{"formula": "the insertion of BCl into H3Si-Cl", "xc": "CCSD(T) (Psi4, basis: jun-cc-pV(T+d)Z)", "complex binding energy [kJ/mol]": 4.27, "insertion barrier relative to separated reactants [kJ/mol]": 34.68, "energy of reaction [kJ/mol]": -226.07}